{"compound": "WMo2S3Se3", "space_group": "P3m1, No. 156", "system": "neutral vacancy on the molybdenum sublattice (next to 3 S and 3 Se), 36-atom supercell, referenced to the pure elements", "method": "PET-OMat-S+D3(BJ) (machine-learned potential)", "ΔE_f [eV]": 5.44}
{"compound": "SrCoTeO5", "space_group": "C2/c, No. 15", "method": "HSE", "largest local spin magnetic moment μ_spin [Bohr magnetons]": 2.600}
{"compound": "Ac2ZnMnO6", "space_group": "C2/m", "system": "neutral O vacancy (site 1 of 2), 30-atom cell", "method": "r2SCAN+rVV10", "total magnetic moment per cell [Bohr magnetons]": 9, "largest local spin magnetic moment μ_spin [Bohr magnetons]": 3.087}
{"compound": "ZrNbTi6Si8", "space_group": "P2/m, No. 10", "system": "neutral vacancy on the titanium sublattice (site 4 of 4), supercell of 32 atoms", "method": "TM", "N(E) within ~0.4 eV of E_F [states/eV per atom]": 0.606}